compound; symmetry; method; interband onset [eV]; sunlight absorbed by an opaque piece [%]; daylight through a 10 nm film [%]; width of hyperbolic range [eV]; mean interband ε2 from 800 to 2500 nm
Sr2AuP2; C2/m; r2SCAN+rVV10; 0.42; 63; 36; 0.00; 4.2
La2YAs3; P-3m1; r2SCAN+rVV10; 0.42; 64; 44; 0.00; 9.0